| crystal | space group | method | result |
|---|---|---|---|
| Mg$_{2}$GaSbO$_{6}$ | R3 | HSEsol | theoretical smallest direct band-gap energy E$_{g}$,dir 5.46 eV; theoretical density 5.43 g/cc; energy above the lowest-energy combination of other phases -3 meV atom⁻¹ |
| rubidium yttrium telluride (RbYTe$_{2}$) | P6$_{3}$/mmc | HSE06 hybrid DFT | theoretical smallest direct band-gap energy E$_{g}$,dir 2.91 eV |